At the r²SCAN level, a neutral Sn vacancy (site 3 of 4) in tetragonal SrY<sub>2</sub>Sn<sub>9</sub> (P4/mmm) (24-atom supercell) shows a mean radial shift ⟨Δr⟩ of the defect's first neighbours (negative if inward) of -0.072 angstrom and a largest host-atom relaxation distance of 0.337 angstrom.
According to r²SCAN, a neutral Zr-on-Ru antisite in tetragonal Zr<sub>2</sub>RuGe<sub>2</sub> (P4/mbm) (30-atom supercell) has a mean radial shift ⟨Δr⟩ of the defect's first neighbours (negative if inward) of 0.091 angstrom and a largest host-atom relaxation distance of 0.228 angstrom.
According to r²SCAN, a neutral Al-on-Ir antisite in tetragonal Ir<sub>2</sub>RhAl<sub>3</sub> (P4/mmm) (24-atom supercell) has a mean radial shift ⟨Δr⟩ of the defect's first neighbours (negative if inward) of 0.044 angstrom and a largest host-atom relaxation distance of 0.059 angstrom.
At the GGA-PBEsol level, a neutral Mn vacancy in tetragonal CuMn<sub>4</sub>GaSe<sub>8</sub> (I-4m2) (28-atom supercell) shows a mean radial shift ⟨Δr⟩ of the defect's first neighbours (negative if inward) of -0.049 angstrom and a largest host-atom relaxation distance of 0.238 angstrom.
At the r²SCAN level, a neutral N vacancy (site 1 of 2) in trigonal Ga<sub>6</sub>N<sub>2</sub>P<sub>3</sub>As (P3m1) (36-atom supercell) shows a mean radial shift ⟨Δr⟩ of the defect's first neighbours (negative if inward) of 0.071 angstrom and a largest host-atom relaxation distance of 0.491 angstrom.
At the r²SCAN level, a neutral Zn vacancy (site 1 of 2) in tetragonal Hf<sub>5</sub>CuZn<sub>4</sub> (P4/mmm) (40-atom supercell) shows a mean radial shift ⟨Δr⟩ of the defect's first neighbours (negative if inward) of -0.077 angstrom and a largest host-atom relaxation distance of 0.086 angstrom.
At the r²SCAN level, a neutral Ru-on-Ti antisite (site 3 of 3) in rhombohedral Ti<sub>5</sub>Ru<sub>2</sub>C<sub>3</sub> (R-3m) (40-atom supercell) shows a mean radial shift ⟨Δr⟩ of the defect's first neighbours (negative if inward) of 0.039 angstrom and a largest host-atom relaxation distance of 0.119 angstrom.
At the r²SCAN level, a neutral Yb vacancy in trigonal Yb<sub>2</sub>O<sub>2</sub>S (P-3m1) (30-atom supercell) shows a mean radial shift ⟨Δr⟩ of the defect's first neighbours (negative if inward) of 0.239 angstrom and a largest host-atom relaxation distance of 0.273 angstrom.
At the r²SCAN level, a neutral Pt-on-Ni antisite in monoclinic Y<sub>3</sub>Pt<sub>2</sub>Ni (P2<sub>1</sub>/m) (24-atom supercell) shows a mean radial shift ⟨Δr⟩ of the defect's first neighbours (negative if inward) of 0.028 angstrom and a largest host-atom relaxation distance of 0.082 angstrom.
According to r²SCAN, a neutral Ca-on-Sn antisite (8-fold site) in CaMg4Sn3 (P4/mmm) (32-atom cell) has a mean radial shift ⟨Δr⟩ of the defect's first neighbours (negative if inward) of 0.223 angstrom and a largest host-atom relaxation distance of 0.424 angstrom.
At the r²SCAN level, a neutral Ta vacancy in orthorhombic TaW<sub>6</sub>Mo (Cmmm) (32-atom supercell) shows a mean radial shift ⟨Δr⟩ of the defect's first neighbours (negative if inward) of -0.049 angstrom and a largest host-atom relaxation distance of 0.052 angstrom.
According to r²SCAN, a neutral Sr vacancy in cubic Sr<sub>2</sub>TiTaO<sub>6</sub> (Fm-3m) (30-atom supercell) has a mean radial shift ⟨Δr⟩ of the defect's first neighbours (negative if inward) of 0.056 angstrom and a largest host-atom relaxation distance of 0.114 angstrom.
At the r²SCAN level, a neutral Bi-on-Rh antisite in monoclinic Ti<sub>4</sub>RhBi<sub>2</sub> (C2/c) (28-atom supercell) shows a mean radial shift ⟨Δr⟩ of the defect's first neighbours (negative if inward) of 0.136 angstrom and a largest host-atom relaxation distance of 0.164 angstrom.
At the r²SCAN level, a neutral Cu-on-Sc antisite in trigonal CaScCu<sub>2</sub>Ge<sub>2</sub> (P-3m1) (24-atom supercell) shows a mean radial shift ⟨Δr⟩ of the defect's first neighbours (negative if inward) of -0.057 angstrom and a largest host-atom relaxation distance of 0.125 angstrom.
According to r²SCAN, a neutral Fe vacancy in FeIr4Al3 (P4/mmm) (32-atom cell) has a mean radial shift ⟨Δr⟩ of the defect's first neighbours (negative if inward) of 0.008 angstrom and a largest host-atom relaxation distance of 0.059 angstrom.
At the r²SCAN level, a neutral Ga vacancy (site 1 of 2) in MgGa2Se2Te2 (P1) (35-atom cell) shows a mean radial shift ⟨Δr⟩ of the defect's first neighbours (negative if inward) of -0.463 angstrom and a largest host-atom relaxation distance of 0.969 angstrom.
According to GGA-PBEsol, a neutral B vacancy in hexagonal MnB<sub>2</sub> (P6/mmm) (24-atom supercell) has a mean radial shift ⟨Δr⟩ of the defect's first neighbours (negative if inward) of -0.056 angstrom and a largest host-atom relaxation distance of 0.056 angstrom.
At the GGA-PBEsol level, a neutral Sr vacancy (12-fold site) in rhombohedral BaSr<sub>8</sub>As<sub>6</sub> (R-3) (30-atom supercell) shows a mean radial shift ⟨Δr⟩ of the defect's first neighbours (negative if inward) of -0.093 angstrom and a largest host-atom relaxation distance of 0.438 angstrom.
According to r²SCAN, a neutral Ag vacancy (8-fold site) in tetragonal Mg<sub>5</sub>Ag<sub>4</sub>Cu (P4/mmm) (40-atom supercell) has a mean radial shift ⟨Δr⟩ of the defect's first neighbours (negative if inward) of -0.073 angstrom and a largest host-atom relaxation distance of 0.086 angstrom.
At the r²SCAN level, a neutral Cu vacancy in tetragonal Pd<sub>2</sub>CuSn (P4/mmm) (32-atom supercell) shows a mean radial shift ⟨Δr⟩ of the defect's first neighbours (negative if inward) of -0.011 angstrom and a largest host-atom relaxation distance of 0.080 angstrom.
According to r²SCAN, a neutral Sc-on-Mg antisite in MgScPd6 (P4/mmm) (32-atom cell) has a mean radial shift ⟨Δr⟩ of the defect's first neighbours (negative if inward) of 0.009 angstrom and a largest host-atom relaxation distance of 0.017 angstrom.
At the r²SCAN level, a neutral Sb vacancy (site 5 of 5) in monoclinic In<sub>6</sub>AsSb<sub>5</sub> (C2) (36-atom supercell) shows a mean radial shift ⟨Δr⟩ of the defect's first neighbours (negative if inward) of -0.421 angstrom and a largest host-atom relaxation distance of 0.600 angstrom.
According to HSE, a neutral S vacancy (site 6 of 8) in monoclinic ordered Mg<sub>0.25</sub>Cd<sub>0.625</sub>Zn<sub>0.125</sub>S (Cm) (32-atom supercell) has a mean radial shift ⟨Δr⟩ of the defect's first neighbours (negative if inward) of -0.240 angstrom and a largest host-atom relaxation distance of 0.571 angstrom.
At the GGA-PBEsol level, a neutral Rh vacancy in CsCl-type MnRh (32-atom supercell) shows a mean radial shift ⟨Δr⟩ of the defect's first neighbours (negative if inward) of -0.096 angstrom and a largest host-atom relaxation distance of 0.096 angstrom.
According to r²SCAN, a neutral Y vacancy (site 1 of 2) in triclinic Y<sub>3</sub>Au<sub>7</sub>Ga<sub>4</sub> (P-1) (28-atom supercell) has a mean radial shift ⟨Δr⟩ of the defect's first neighbours (negative if inward) of -0.013 angstrom and a largest host-atom relaxation distance of 0.217 angstrom.
At the r²SCAN level, a neutral Ti vacancy in cubic Ba<sub>2</sub>TiSnO<sub>6</sub> (Fm-3m) (40-atom supercell) shows a mean radial shift ⟨Δr⟩ of the defect's first neighbours (negative if inward) of 0.120 angstrom and a largest host-atom relaxation distance of 0.120 angstrom.
At the r²SCAN level, a neutral Al vacancy (site 3 of 3) in orthorhombic TiCo<sub>6</sub>Al<sub>5</sub> (Cmmm) (36-atom supercell) shows a mean radial shift ⟨Δr⟩ of the defect's first neighbours (negative if inward) of -0.002 angstrom and a largest host-atom relaxation distance of 0.043 angstrom.
According to r²SCAN, a neutral Cd vacancy (site 3 of 3) in Cd3Zn2S4Te (Imm2) (30-atom cell) has a mean radial shift ⟨Δr⟩ of the defect's first neighbours (negative if inward) of -0.094 angstrom and a largest host-atom relaxation distance of 0.175 angstrom.
According to r²SCAN, a neutral Ag-on-Pt antisite in triclinic Ba<sub>4</sub>PtAg<sub>2</sub> (P-1) (35-atom supercell) has a mean radial shift ⟨Δr⟩ of the defect's first neighbours (negative if inward) of 0.161 angstrom and a largest host-atom relaxation distance of 0.175 angstrom.
According to r²SCAN+rVV10, a neutral Pt vacancy (3-fold site) in rhombohedral Pt<sub>2</sub>S<sub>3</sub> (R-3m) (40-atom supercell) has a mean radial shift ⟨Δr⟩ of the defect's first neighbours (negative if inward) of -0.341 angstrom and a largest host-atom relaxation distance of 0.388 angstrom.
According to r²SCAN, a neutral Te-on-Mo antisite (site 1 of 2) in BaMo6Te6 (P-6) (26-atom cell) has a mean radial shift ⟨Δr⟩ of the defect's first neighbours (negative if inward) of 0.154 angstrom and a largest host-atom relaxation distance of 0.456 angstrom.
At the r²SCAN level, a neutral As-on-Mn antisite (site 1 of 2) in LiMnAsO5 (P-1) (32-atom cell) shows a mean radial shift ⟨Δr⟩ of the defect's first neighbours (negative if inward) of -0.043 angstrom and a largest host-atom relaxation distance of 0.101 angstrom.